DFT results

When thermal ALD of IrAl on Al/Ir-terminated IrAl(110) from IrCl(CO)3, then AlH3(N(CH3)3) (doses: 10 Pa for 2 s then 100 Pa for 10 s, with 5 s purges) is calculated with a mean-field microkinetic model on optB88-vdW//rev-vdW-DF2 (worse than guessing on published processes) (remark: this model missed its lab check; growth from the precursor alone may be false; the model has no sink for the precursor's carbon, so any that stays limits growth; saturation is unsure, as dense layers rebuild the surface; the cycles deposit an excess of the co-reactant's metal, off the film's composition, with solid C favoured; the amount may depend on the film's assumed reach; the co-reactant alone keeps depositing its own metal; the outcome rests on a by-product's vapour pressure, which is very unsure), the net number of Al atoms deposited per unit area per cycle at 200 °C is 3100 atoms/nm² and the net number of Ir atoms deposited per unit area per cycle at 200 °C is 15 atoms/nm².
We ran r2SCAN on an O atom (bonded to 3 In and 1 Zn; 2.70 Å from the defect) at interstitial H (charge +1; as a hydroxyl; nearest metals Zn at 2.4 Å, Zn at 2.5 Å, In at 2.6 Å, In at 2.8 Å and Ga at 3.3 Å) in amorphous InGaZnO4 (cooled at 3 K/ps) (remark: not checked against measurements; a learned potential made the glass; without the cell's charged background, about 0.2 eV higher per unit of positive charge; with the core hole its sign may differ) and found that its O 1s XPS binding energy shift (initial-state approximation) referenced to the mean of all O sites in the defect-free film is 0.68 eV and its O 1s BE shift (initial state only, same atom, defective minus pristine) is 0.07 eV.
We ran optB88-vdW//r²SCAN+rVV10 on the reaction [C2F3O2]* + HfCl4 → Cl* + [C2F3O2]HfCl3 at a full inhibitor layer of CF3COOH (bound by CF3COOH + OH* → C2O2F3* + H2O; 3.4 per nm²) on amorphous SiO2 with 4.1 OH/nm² (cell footprint 1.45 nm²) (remark: not checked against measurements; one patch of a glass that a learned potential made; the slab has a lower form) and found that its energy change of reaction from isolated reactants to adsorbed products is -0.51 eV and its reaction energy to the fully separated products, referenced to the separated reactants is 0.39 eV.
We ran r²SCAN ΔSCF on r²SCAN+rVV10 geometries on a C atom (bonded to O and 2 C, and to O of the surface) of intact adsorbed acetylacetone (enol) on Ir(111) surface with a 1/4 ML (2×2) oxygen overlayer in fcc hollow sites (surface coverage 0.98 nm⁻²) (remark: its lab check passed, but had no case like this; a bond of the surface opens) and found that its C 1s core-level binding energy relative to EF (calibrated against one experimental peak) is 286.64 eV.
We ran ωB97M-V/C-PCM//B3LYP-D4 on aqueous-phase rupture of the Si–O linkage in SiF3-OSiH3, a cluster mimicking SiO2, by OH⁻ in the presence of N(CH3)4⁺ (explicit solvation by 3 extra waters, 1 molar etchant in preassociated form, associative channel, distinct from the lowest channel identified) (remark: this method missed its lab check; rough, as a constrained structure stands in for a saddle) and found that its largest free energy barrier at 25 °C measured from the reactants or any preceding minimum is 80.7 kJ mol⁻¹.
We ran rev-vdW-DF2 on CH3NHCHCH2* dissociation to CH3NHCCH2* + H* at the (111) surface of rhodium (remark: this method missed its lab check) and found that its forward barrier Ea,fwd, referenced to the adsorbed reactant is 0.59 eV and its saddle-point energy with respect to the gaseous reactant is -1.40 eV.
When a trivalent silicon defect bonded to three Si atoms near the interface of Al2O3/SiO2 on Si(001) (0.5 Å below the upper SiO2/Si(001) interface (interface 1), in the Si) is calculated with HSE06 (remark: one site in one model), the integrated spin density in charge state 0 is 1 μB, the minimum bond length at the Si atom (Si–Si bond), charge state 0 is 2.354 Å, the IAO partial charge on Si (charge state 0) is -0.04 e and the maximum Hirshfeld spin moment on a single atom (Si), charge state 0 is 0.60 μB.
We ran a collision-limit estimate on ωB97M-V//PBE0-D3(BJ) on the gas-phase reaction AlH2I → AlH2 + I (remark: not checked against measurements) and found that its common logarithm of an upper bound on the high-pressure-limit rate constant in s⁻¹ at 200 °C is -22.3, its common logarithm of an upper bound on the high-pressure-limit rate constant in s⁻¹ at 300 °C is -15.6 and its common logarithm of an upper bound on the high-pressure-limit rate constant in s⁻¹ at 400 °C is -10.9.